Nb3MoRu (Cmcm), (010) face, 16.1 Å film by DFT-PBEsol → electronic density of states near the Fermi level (within about 0.2 eV) 0.869 states/eV per atom